{"compound": "V_Ga–H complex near the a-Al2O3/a-InGaZnO4 interface", "system": "depth in a-InGaZnO4 = 2.2 Å, relative to interface 1", "method": "HSE06", "remark": "one site in one model; the passivant doesn't stay bonded at the defect; includes a wider rearrangement of the stack; its depth differs with its charge; this method missed its lab check", "transition level above valence band of amorphous InGaZnO4 (+2/0) [eV]": 1.58}
{"compound": "oxygen vacancy (V_O) close to the interface between amorphous SiO2 and amorphous InGaZnO4 (model 2)", "system": "d = 2.9 Å from interface 1 into a-SiO2, local coordination 2 × Si", "method": "r2SCAN", "remark": "one site in one model; a metastable level in HSE06; the defect moves or rebonds away from this site; includes a wider rearrangement of the stack; the carrier is trapped on other atoms nearby; not converged with the cell's size; the same calculation in HSE06 missed its lab check", "transition level above valence band of amorphous InGaZnO4 (+1/0) [eV]": 1.17}
{"compound": "oxygen vacancy (V_O) close to the interface between amorphous HfO2 and amorphous InGaZnO4", "system": "depth in a-InGaZnO4 = 1.0 Å, relative to interface 1", "method": "HISS", "remark": "one site in one model; one charge is only metastable; includes a wider rearrangement of the stack; a lower structure may be missing; the same calculation in HSE06 missed its lab check", "transition level above valence band of amorphous InGaZnO4 (+2/+1) [eV]": 5.20}